formula & case & method & remark & result \\
\hline
restructured a-Si₃N₄ with NH₂ and NH & one impact of a neutral 50 eV Ar atom, incidence at 55° to the normal, projectile path 1.34 Å from H 2.4 Å under the surface top and 1.36 Å from N 3.0 Å under the surface top, 0 K slab, depths from the highest atom of the host, negative above it & r²SCAN molecular dynamics & one trajectory, not a mean; a learned potential made the glass & shortest projectile–atom distance in the 0.8 fs snapshot 3.12 Å; shortest projectile–atom distance in the 5 fs snapshot 2.87 Å; shortest projectile–atom distance in the 9.2 fs snapshot 2.57 Å; shortest projectile–atom distance in the 13.4 fs snapshot 2.07 Å; shortest projectile–atom distance in the 17.6 fs snapshot 1.74 Å; shortest projectile–atom distance in the 22 fs snapshot 1.84 Å \\
free-standing single-layer graphene & one impact of a neutral 50 eV Ar atom, incidence ⊥ surface, two top-layer C atoms 1.10 and 1.11 Å off the incident axis, slab T = 0 K, depth from the top host atom (+ below, − above) & r²SCAN molecular dynamics & one trajectory, not a mean & shortest projectile–atom distance in the 0.8 fs snapshot 3.40 Å; shortest projectile–atom distance in the 5 fs snapshot 2.80 Å; shortest projectile–atom distance in the 9.2 fs snapshot 2.23 Å; shortest projectile–atom distance in the 13.5 fs snapshot 1.79 Å; shortest projectile–atom distance in the 16.3 fs snapshot 1.63 Å; shortest projectile–atom distance in the 19.4 fs snapshot 1.59 Å \\
bare silicon (100) with p(2×2) dimer buckling & one impact of a neutral 25 eV Ar atom, 75° from the surface normal, b = 1.56 Å from Si (at the top) and b = 1.55 Å from Si (0.7 Å below top), T_slab = 0 K, depth below the uppermost host atom, negative above & r²SCAN molecular dynamics & one trajectory, not a mean & shortest projectile–atom distance in the 1.2 fs snapshot 3.85 Å; shortest projectile–atom distance in the 7.1 fs snapshot 3.78 Å; shortest projectile–atom distance in the 13 fs snapshot 3.83 Å; shortest projectile–atom distance in the 18.9 fs snapshot 3.98 Å; shortest projectile–atom distance in the 24.8 fs snapshot 4.00 Å; shortest projectile–atom distance in the 30.7 fs snapshot 3.41 Å \\
bare a-InGaZnO₄ & one impact of a neutral 35 eV Ar atom, normally incident, aimed 0.86 Å from O at depth 2.0 Å and 1.02 Å from Zn at depth 2.0 Å, substrate temperature 0 K, depths relative to the highest substrate atom, negative above it & r²SCAN molecular dynamics & one trajectory, not a mean; a learned potential made the glass & shortest projectile–atom distance in the 34.2 fs snapshot 2.01 Å; shortest projectile–atom distance in the 54.8 fs snapshot 2.45 Å; shortest projectile–atom distance in the 112 fs snapshot 2.73 Å; shortest projectile–atom distance in the 144.1 fs snapshot 3.12 Å; shortest projectile–atom distance in the 174.1 fs snapshot 3.06 Å; shortest projectile–atom distance in the 232.9 fs snapshot 3.71 Å \\
fluorinated m-HfO₂(1̄11) (18.3 F/nm²) & one impact of a neutral 50 eV Kr atom, vertical incidence, aimed 0.1 Å from the highest Hf, line passing 0.54 Å from an F at z = +1.8 Å and 0.10 Å from an Hf at z = 0 (z up from the top), slab 0 K, depth below the host's top atom, negative above & r²SCAN molecular dynamics & one trajectory, not a mean & shortest projectile–atom distance in the 1.2 fs snapshot 3.32 Å; shortest projectile–atom distance in the 7.3 fs snapshot 2.68 Å; shortest projectile–atom distance in the 13.4 fs snapshot 2.07 Å; shortest projectile–atom distance in the 19.8 fs snapshot 1.63 Å; shortest projectile–atom distance in the 27.6 fs snapshot 1.86 Å; shortest projectile–atom distance in the 36.5 fs snapshot 2.02 Å \\
bare Cu(111) & one impact of a neutral 25 eV F atom, incident along the normal, on a line that passes 0.71 Å from Cu at the top and 1.90 Å from Cu at the top, slab at 0 K, depths below the host's highest atom, negative above it & r²SCAN molecular dynamics & one trajectory, not a mean & shortest projectile–atom distance in the 23.3 fs snapshot 1.42 Å; shortest projectile–atom distance in the 29.8 fs snapshot 1.62 Å; shortest projectile–atom distance in the 41.6 fs snapshot 1.84 Å; shortest projectile–atom distance in the 53.7 fs snapshot 2.36 Å; shortest projectile–atom distance in the 66.5 fs snapshot 3.19 Å; shortest projectile–atom distance in the 80 fs snapshot 3.71 Å \\
bare a-Al₂O₃ & one impact of a neutral 15 eV Ar atom, normally incident, aimed 0.79 Å from O at depth 0.6 Å and 0.88 Å from Al at depth 1.2 Å, substrate temperature 0 K, depths relative to the highest substrate atom, negative above it & r²SCAN molecular dynamics & one trajectory, not a mean; a learned potential made the glass & shortest projectile–atom distance in the 70.8 fs snapshot 2.90 Å; shortest projectile–atom distance in the 93.1 fs snapshot 3.34 Å; shortest projectile–atom distance in the 117.1 fs snapshot 3.71 Å \\
a-SiO₂ surface model carrying 1.4 free OH per square nanometre & one impact of a neutral 25 eV Kr atom, incident along the normal, aimed at a point 0.1 Å from the highest Si atom, on a line that passes 1.28 Å from O at the top and 1.96 Å from H 0.1 Å above the top, slab at 0 K, depths below the host's highest atom, negative above it & r²SCAN molecular dynamics & one trajectory, not a mean; a learned potential made the glass & shortest projectile–atom distance in the 121.3 fs snapshot 2.90 Å; shortest projectile–atom distance in the 161.8 fs snapshot 2.74 Å; shortest projectile–atom distance in the 203.2 fs snapshot 2.23 Å; shortest projectile–atom distance in the 284 fs snapshot 3.14 Å; shortest projectile–atom distance in the 324.5 fs snapshot 2.80 Å \\